First-principles data

1. orthorhombic SrIn4Ge2 (Cmmm): r2SCAN L* (CIELAB colour) 88, color coordinate a* 0.00, CIELAB b* 2, chroma in the CIE L*a*b* colour space 2
2. LaCu4GeP2 (P4/nmm): r2SCAN ε1 at 633 nm 5.7, Im(ε) at 633 nm 18
3. Y2Pt3Si2 (Pbam): r2SCAN Vzz at the Y nucleus 3.81 ×10²¹ V/m², asymmetry parameter of the electric field gradient at Y 0.94, Vzz at the Si nucleus -1.95 ×10²¹ V/m², asymmetry parameter of the electric field gradient at Si 0.74
4. tetragonal Tl2CuMnCl6 (I4/m): r²SCAN+U electron effective mass m* 0.95 mₑ
5. orthorhombic La2ZnTe (Cmcm): r²SCAN+rVV10 total magnetic moment per atom 0.00 μ_B/atom
6. orthorhombic Cr2RuIr5 (Amm2), recoil-free γ-ray resonance absorption by ruthenium-99: r2SCAN Ru isomer shift relative to Ru metal -0.08 mm/s, Ru quadrupole coupling constant 0.14 mm/s, Vzz at the Ru nucleus 1.79 ×10²¹ V/m², asymmetry parameter of the electric field gradient at Ru 0.99
7. hexagonal TiCuZn (P-62m): r2SCAN average net Bader charge per Ti atom 1.27 e, average net Bader charge per Cu atom -0.89 e, average net Bader charge per Zn atom -0.38 e
8. orthorhombic Na6HgTe4 (Imm2): r²SCAN+rVV10 occupation n_5d per Hg atom 10, centroid of the occupied Hg 5d PDOS (E_VBM = 0) -6.88 eV, occupation n_5s per Te atom 1.8, centroid of the occupied Te 5s PDOS (E_VBM = 0) -10.03 eV, occupation n_5p per Te atom 5.2, centroid of the occupied Te 5p PDOS (E_VBM = 0) -1.35 eV
9. Sr2ZnP (Amm2): r²SCAN+rVV10 worst-axis resistivity scaling figure of merit ρ0 × λ 174 ×10⁻¹⁶ Ω m²
10. tetragonal ordered In0.375Ga0.625 (P4/mmm): r2SCAN R(450 nm) 92 %, R(550 nm) 93 %, R(633 nm) 93 %, R(650 nm) 93 %
11. triclinic C30H34N8O8 (P-1): r²SCAN+rVV10 electron effective mass m* 22.00 mₑ
12. tetragonal Ca3LaSe4 (I4/mmm): r²SCAN+rVV10 Ca–Se nearest-neighbor distance 2.93 Å, La–Se nearest-neighbor distance 2.98 Å